When monoclinic ordered WS1.5Se0.5 (Cm) is calculated with PBE+D3(BJ), the mean spacing of the layers is 6.130 Å.
When monoclinic ordered MoS0.5Se1.5 (Cm) is calculated with PBE+D3(BJ), the mean spacing of the layers is 6.254 Å.